Computed values

We ran r²SCAN on an O atom (bonded to 3 Ga at 1.83 to 2.03 Å) in amorphous oxide of Ga and Zn in the atomic ratio 2:1 (quenched structure 4, no defects) (remark: such values missed their lab check; a learned potential made the glass; the sign means little, as η is near 1) and found that its quadrupole coupling C_Q of ¹⁷O is 5.10 MHz and its field-gradient asymmetry η is 0.96.

We ran HSE on V_Si near the SiO₂/4H-SiC(11-20) interface (site bonded to 3 C + 1 O, 4H-SiC region, 0.7 Å from interface 2) (remark: one site in one model; the defect moves or rebonds away from this site; includes a wider rearrangement of the stack; not converged with the cell's size; this method missed its lab check) and found that its transition level above valence band of 4H-SiC (+2/+1) is 1.23 eV, its transition level below conduction band of 4H-SiC (+2/+1) is 1.90 eV, its transition level above valence band of amorphous SiO2 (+2/+1) is 3.34 eV and its transition level below conduction band of amorphous SiO2 (+2/+1) is 4.13 eV.